Simulation summary

r2SCAN run on amorphous In-Ga-Zn-O (In:Ga:Zn = 1:1:4), H atom (of a hydroxyl; nearest O at 0.992 and 1.84 Å; its O has Zn at 1.99 Å (which has 4 O), Ga at 2.01 Å (4 O), Zn at 2.25 Å (4 O)) at interstitial H (charge +1; as a hydroxyl; nearest metals Zn at 2.4 Å, Ga at 2.4 Å, Zn at 2.6 Å, In at 2.7 Å and Ga at 3.3 Å) (remark: such values missed their lab check, which had only other elements; a learned potential made the glass; includes a lasting rearrangement of the glass) finished: electric quadrupole coupling constant C_Q of the ²H nucleus = 0.216 MHz, asymmetry parameter of the nuclear quadrupole interaction = 0.09
LAK on r2SCAN geometries run on amorphous gallium-zinc oxide (1:2 Ga:Zn), H atom (of a hydroxyl; nearest O at 0.981 and 1.87 Å; its O has Zn at 2.00 Å (which has 4 O), Zn at 2.05 Å (4 O), Zn at 2.34 Å (5 O)) at interstitial H (charge +1; as a hydroxyl; nearest metals Zn at 2.3 Å, Zn at 2.4 Å, Ga at 2.6 Å, Zn at 2.7 Å and Zn at 3.1 Å) (remark: such values missed their lab check, which had only other elements; a learned potential made the glass; includes a lasting rearrangement of the glass) finished: electric quadrupole coupling constant C_Q of the ²H nucleus = 0.245 MHz, asymmetry parameter of the nuclear quadrupole interaction = 0.03
HSE06 on r2SCAN geometries run on amorphous gallium-zinc oxide (1:1 Ga:Zn), H atom (neighbours Zn at 1.65 Å (which has 3 O), Zn at 1.72 Å (3 O); nearest O at 2.84 and 2.85 Å) at interstitial H (charge -1; as H on metal; nearest metals Zn at 1.7 Å, Zn at 1.7 Å, Zn at 3.2 Å, Ga at 3.3 Å and Ga at 3.3 Å) (remark: such values missed their lab check, which had only other elements; a learned potential made the glass; usually not the lowest form at this charge) finished: electric quadrupole coupling constant C_Q of the ²H nucleus = 0.061 MHz, asymmetry parameter of the nuclear quadrupole interaction = 0.52
r2SCAN run on amorphous gallium-zinc oxide (2:1 Ga:Zn), H atom (of a hydroxyl; nearest O at 0.988 and 1.70 Å; its O has Ga at 1.90 Å (which has 3 O), Zn at 1.95 Å (4 O)) at interstitial H (charge -1; as a hydroxyl; nearest metals Ga at 2.3 Å, Zn at 2.5 Å, Ga at 2.7 Å, Zn at 2.8 Å and Ga at 2.9 Å) (remark: such values missed their lab check, which had only other elements; a learned potential made the glass; metals trap two of the electrons) finished: electric quadrupole coupling constant C_Q of the ²H nucleus = 0.219 MHz, asymmetry parameter of the nuclear quadrupole interaction = 0.09
HSE06 on r2SCAN geometries run on amorphous form of InGaZnO₄, H atom (neighbours In at 1.84 Å (which has 4 O), In at 1.96 Å (5 O); nearest O at 2.62 and 2.68 Å) at an O vacancy holding two H (charge 0; as one H on metal and a hydroxyl; the missing O was bonded to 3 In; nearest metals In at 2.0 Å, In at 2.2 Å, In at 2.3 Å, Zn at 3.0 Å and In at 3.2 Å) (remark: such values missed their lab check, which had only other elements; a learned potential made the glass; includes a lasting rearrangement of the glass) finished: electric quadrupole coupling constant C_Q of the ²H nucleus = 0.062 MHz, asymmetry parameter of the nuclear quadrupole interaction = 0.17
LAK on r2SCAN geometries run on amorphous indium-gallium oxide (3:1 In:Ga), H atom (of a hydroxyl; nearest O at 0.988 and 1.94 Å; its O has Ga at 1.97 Å (which has 5 O), In at 2.13 Å (4 O), In at 2.60 Å (6 O)) at interstitial H (charge +1; as a hydroxyl; nearest metals Ga at 2.5 Å, In at 2.6 Å, In at 2.9 Å, In at 3.0 Å and In at 3.1 Å) (remark: such values missed their lab check, which had only other elements; a learned potential made the glass) finished: electric quadrupole coupling constant C_Q of the ²H nucleus = 0.227 MHz, asymmetry parameter of the nuclear quadrupole interaction = 0.06
LAK on r2SCAN geometries run on amorphous In-Ga-Zn-O (In:Ga:Zn = 1:2:1), H atom (of a hydroxyl; nearest O at 0.970 and 2.19 Å; its O has Ga at 1.93 Å (which has 5 O), Ga at 1.94 Å (4 O)) at interstitial H (charge +1; as a hydroxyl; nearest metals Ga at 2.5 Å, Ga at 2.5 Å, Zn at 2.9 Å, In at 3.0 Å and In at 3.9 Å) (remark: such values missed their lab check, which had only other elements; a learned potential made the glass) finished: electric quadrupole coupling constant C_Q of the ²H nucleus = 0.283 MHz, asymmetry parameter of the nuclear quadrupole interaction = 0.09
HSE06 on r2SCAN geometries run on amorphous In-Ga-Zn oxide (In:Ga:Zn = 5:1:3), H atom (of a hydroxyl; nearest O at 0.978 and 1.81 Å; its O has Zn at 2.04 Å (which has 4 O), Zn at 2.04 Å (4 O), In at 2.26 Å (6 O)) at interstitial H (charge -1; as a hydroxyl; nearest metals Zn at 2.6 Å, In at 2.6 Å, Ga at 2.6 Å, Zn at 2.6 Å and Ga at 2.7 Å) (remark: such values missed their lab check, which had only other elements; a learned potential made the glass; it may ionize in a larger cell; metals trap two of the electrons, and in HSE06 such forms are almost never as stable as charge +1; includes a lasting rearrangement of the glass) finished: electric quadrupole coupling constant C_Q of the ²H nucleus = 0.250 MHz, asymmetry parameter of the nuclear quadrupole interaction = 0.03
LAK on r2SCAN geometries run on amorphous In-Ga-Zn-O (In:Ga:Zn = 1:3:6), H atom (of a hydroxyl; nearest O at 1.001 and 1.66 Å; its O has Ga at 1.87 Å (which has 4 O), Zn at 2.00 Å (4 O)) at interstitial H (charge -1; as a hydroxyl; nearest metals Ga at 2.5 Å, Zn at 2.5 Å, In at 3.0 Å, In at 3.0 Å and Ga at 3.0 Å) (remark: such values missed their lab check, which had only other elements; a learned potential made the glass; it may ionize in a larger cell; metals trap two of the electrons, and in HSE06 such forms are almost never as stable as charge +1) finished: electric quadrupole coupling constant C_Q of the ²H nucleus = 0.191 MHz, asymmetry parameter of the nuclear quadrupole interaction = 0.06
HSE06 on r2SCAN geometries run on amorphous In-Ga-Zn-O (In:Ga:Zn = 3:1:2), H atom (neighbours In at 1.96 Å (which has 5 O), In at 2.25 Å (5 O), In at 2.37 Å (5 O); nearest O at 2.64 and 2.67 Å) at an O vacancy holding two H (charge +2; as one H on metal and a hydroxyl; the missing O was bonded to 4 In; nearest metals In at 2.1 Å, In at 2.3 Å, In at 2.3 Å, In at 2.6 Å and Ga at 3.5 Å) (remark: such values missed their lab check, which had only other elements; a learned potential made the glass) finished: electric quadrupole coupling constant C_Q of the ²H nucleus = 0.028 MHz, asymmetry parameter of the nuclear quadrupole interaction = 0.25
HSE06 on r2SCAN geometries run on amorphous In-Ga-Zn-O (In:Ga:Zn = 2:1:3), H atom (of a hydroxyl; nearest O at 0.966 and 2.37 Å; its O has Zn at 1.94 Å (which has 5 O), Zn at 1.97 Å (5 O)) at interstitial H (charge -1; as a hydroxyl; nearest metals Zn at 2.3 Å, Zn at 2.4 Å, Ga at 2.7 Å, Zn at 2.9 Å and Ga at 3.0 Å) (remark: such values missed their lab check, which had only other elements; a learned potential made the glass; it may ionize in a larger cell; metals trap two of the electrons, and in HSE06 such forms are almost never as stable as charge +1) finished: electric quadrupole coupling constant C_Q of the ²H nucleus = 0.307 MHz, asymmetry parameter of the nuclear quadrupole interaction = 0.04
r2SCAN run on amorphous indium-zinc oxide (2:1 In:Zn), H atom (neighbours In at 1.89 Å (which has 4 O), In at 2.08 Å (5 O); nearest O at 2.67 and 2.85 Å) at an O vacancy holding one H (charge +1; as H on metal; the missing O was bonded to 3 In and 1 Zn; nearest metals In at 2.0 Å, Zn at 2.2 Å, In at 2.2 Å, In at 2.7 Å and Zn at 3.3 Å) (remark: such values missed their lab check, which had only other elements; a learned potential made the glass) finished: electric quadrupole coupling constant C_Q of the ²H nucleus = 0.041 MHz, asymmetry parameter of the nuclear quadrupole interaction = 0.47